compound & system & theory & remark & result \\
\hline
bulk BAs (F-43m) in which 1.56% of the arsenic sites are occupied by oxygen (impurity density 5.7×10²⁰ cm⁻³) & periodic neutral dopants on C2v sites, pristine r2SCAN cell, no SOC & TASK on r²SCAN geometries & not checked against measurements; another form is close in energy, and other methods may prefer it & calculated mean energy of the minority-spin impurity band in the gap (above the valence band edge) 1.47 eV; calculated bottom of the minority-spin impurity band in the gap (above the valence band edge) 1.22 eV; calculated top of the minority-spin impurity band in the gap (above the valence band edge) 1.60 eV; filling of the minority-spin impurity band in the gap 0.0 %; share on O of the minority-spin impurity band in the gap 4 %; share on O's neighbors of the minority-spin impurity band in the gap 36 % \\
3C-SiC (F-43m) with Tl on 3.12% of the Si sites (1.5×10²¹ cm⁻³) & periodic array of neutral dopants, at the undoped r2SCAN lattice, no spin-orbit coupling & r2SCAN & not checked against measurements; its carriers are neither clearly free nor bound; the valence band edge is ill-defined & calculated mean energy of the minority-spin impurity band in the gap (above the valence band edge) 0.24 eV; calculated bottom of the minority-spin impurity band in the gap (above the valence band edge) 0.11 eV; calculated top of the minority-spin impurity band in the gap (above the valence band edge) 0.37 eV; filling of the minority-spin impurity band in the gap 52 %; share on Tl of the minority-spin impurity band in the gap 14 %; share on Tl's neighbors of the minority-spin impurity band in the gap 32 % \\